With r2SCAN meta-GGA, we obtain for diamond (Fd-3m) with As on 3.12% of the C sites (5.5×10²¹ cm⁻³) (periodic array of neutral dopants, at the undoped r2SCAN lattice, no spin-orbit coupling) (remark: not checked against measurements) a Fermi level position above the CBM (pristine host, same electron density, compensating jellium) of 0.643 eV.
With DFT (PBEsol), we obtain for Au-doped Σ3 (111)[1-10] symmetric tilt grain boundary of fcc Cu (1 solute atom per 0.66 nm²) (remark: only its sign in r2SCAN was checked against measurements) a change in Griffith work of interfacial separation per solute atom (Rice-Wang, negative if embrittling), solute at the energetically preferred site on either fracture surface of -0.58 eV.
Calculations on the reaction chd* → cyclo[CH2CHCHCHCHCH]* + H* on Ru(0001) precovered with 1.9 (Cp) per nm² (1.59 nm² cell, chd: 1,3-cyclohexadiene) with harmonic transition-state theory on r2SCAN+rVV10//rev-vdW-DF2 (remark: the same calculation in rev-vdW-DF2 missed its lab check on clean surfaces' barriers; any barrier to entering the layer is left out; may be too fast, as any rise to the separated fragments isn't counted) yield a log10 γ (reaction probability per gas-phase collision with the surface, no blocking by the layer, 300 °C) of 0.0.
With transition-state theory on r2SCAN+rVV10, we obtain for an individual Ir atom on the (110) surface of Nb (remark: this method missed its lab check on barriers) a rate constant k_hop(25 °C) per path, easiest direction of 68 s⁻¹, a rate constant k_hop(100 °C) per path, easiest direction of 7400 s⁻¹, a rate constant k_hop(250 °C) per path, easiest direction of 1.6e+06 s⁻¹ and a rate constant k_hop(400 °C) per path, easiest direction of 3.1e+07 s⁻¹.
With r2SCAN+rVV10, we obtain for the band of the Mo-O stretch of O bonded to Mo (one mode per cell) at the reacting site after the step MoO2Cl* → MoO2* + Cl* (earlier: MoO2Cl2 dissociates at its bond to Cl) on clean anatase-phase TiO2 (101) (supercell cross-section 1.2 nm²) (remark: the product may have lower forms) an average bond length for the stretching mode of 1.673 angstrom and a k_∥ (Cartesian, interatomic, along the bond) of 52.3 eV/Å².
With RPBE//rev-vdW-DF2, we obtain for the elementary step CH2OH* → HCHO* + H* on the Si-terminated (210) surface of HfSi (cell with b < c < a) an activation energy from the adsorbed reactant of 0.74 eV.
With PBEsol on HSE06 geometries, we obtain for a tungsten-for-hafnium substitution next to a magnesium-for-hafnium substitution in monoclinic HfO2 (P2_1/c, no. 14) (charge -2, spin 1, about C1 symmetry, nucleus: W with 7 O at 1.96 to 2.22 Å, part of the defect and with the most spin) a local spin population from Voronoi analysis of 1.355 electrons.
Calculations on Zr on Zn's site in Zn4SeS3 (P-43m) (an ordered alloy) with r2SCAN meta-GGA yield a Bader charge of the Zr atom in charge state +2 of 2.12 e, a Bader charge of the Zr atom in charge state +1 of 1.83 e and a Bader charge of the Zr atom in charge state 0 of 1.48 e.